First-principles data

ZrWGe2Si2 (P4mm)
functional: r2SCAN
ΔE_f: -0.21 eV atom⁻¹

HfNb3P4 (Pm-3m)
functional: PET-OMAD-S (machine-learned potential)
ΔE_f: -0.83 eV atom⁻¹

TiRuRhSn (F4̄3m)
functional: HSE06
remark: doubtful: it includes the strain energy of another functional's geometry
ΔE_f: -0.78 eV atom⁻¹

Cd₂HgO₃ (R3̄m)
functional: r2SCAN
ΔE_f: -0.98 eV atom⁻¹

TaTiZn₄ (Pmmm)
functional: r²SCAN+D3(BJ)
ΔE_f: -0.13 eV atom⁻¹

LuNi4Au (F-43m)
functional: HSE06
ΔE_f: -0.32 eV atom⁻¹

Li₂ZnAsS₄ (I4̄2m)
functional: WC
remark: doubtful: it includes the strain energy of another functional's geometry
ΔE_f: -0.65 eV atom⁻¹

ScTa₂Ru₃ (P4/mmm)
functional: PBEsol
ΔE_f: -0.49 eV atom⁻¹

Ba₂CuS₃ (Immm)
functional: LDA
ΔE_f: -1.67 eV atom⁻¹

LaYNi8Ge2 (Immm)
functional: MACE-MPA-0 (machine-learned potential)
ΔE_f: -0.48 eV atom⁻¹

Fe₂AlSi (P4/mmm)
functional: HSE06
ΔE_f: 0.04 eV atom⁻¹

Ag₂HgSiTe₄ (I4̄2m)
functional: HSE06
ΔE_f: -0.20 eV atom⁻¹

ordered GaP₀.₆Sb₀.₄ (R3m)
functional: PET-OMAD-S (machine-learned potential)
ΔE_f: -0.22 eV atom⁻¹

La4Lu2O9 (P-3m1)
functional: r²SCAN+D3(BJ)-ATM
ΔE_f: -3.71 eV atom⁻¹

Hf₃Zn₂Ga (P3̄m1)
functional: PBEsol
ΔE_f: -0.26 eV atom⁻¹

ordered NbAs₀.₅P₀.₅ (Pc)
functional: PET-OMat-S+D3(BJ) (machine-learned potential)
ΔE_f: -0.87 eV atom⁻¹